Formula & Symmetry & Method & Result \\
\hline
LiAu$_2$Tl & Cmcm & r2SCAN meta-GGA & net magnetization 0.00 μB/atom \\
YBiAl2O6 & Pmc21 & r2SCAN meta-GGA & elastic shear modulus 114 GPa; Young modulus 287 GPa \\
K$_7$Mg$_7$H$_8$F$_{13}$ & P-4m2 & r2SCAN meta-GGA & volume per atom 12.6 Å^3/atom \\
LaScSiO & P4/nmm & r2SCAN meta-GGA & ΔH$_f$ -1.84 eV atom⁻¹ \\